DFT results

crystal; system; method; remark; result
bare Co(0001) surface; "reaction [C2H3O2]* + MoCl5 → Cl* + [C2H3O2]MoCl4* at a full inhibitor layer of acetic acid (bound by AcOH → C2H3O2* + ½ H2; 6.8 per nm²), in-plane cell area 1.47 nm²"; r²SCAN+rVV10; an unconfirmed saddle; "Bader partial charge on the reacting Co atom in the transition-state structure 0.27 e; Bader partial charge on the reacting O atom in the transition-state structure -1.25 e; Bader partial charge on the reacting Mo atom in the transition-state structure 1.97 e; Bader partial charge on the reacting Cl atom in the transition-state structure -0.56 e"
wurtzite CoO(0001) with 5.7 bridging OH per nm² (a model of native cobalt oxide); reaction MoF6 → MoF5* + F*, in-plane cell area 1.40 nm²; r²SCAN+rVV10; "other bonds change too; the saddle may be that of another motion"; "Bader partial charge on the reacting Co atom in the transition-state structure 1.32 e; Bader partial charge on the reacting O atom in the transition-state structure -0.95 e; Bader partial charge on the reacting Mo atom in the transition-state structure 3.04 e; Bader partial charge on the reacting F atom in the transition-state structure -0.76 e"